Simulation summary

[DFT (r2SCAN)] La3Al2 (P-3m1, trigonal): net magnetic moment = 0.0 μB/atom
[DFT (r2SCAN)] ordered Sc0.75Al0.25N (Cmmm, orthorhombic): net magnetic moment = 0.0 μB/atom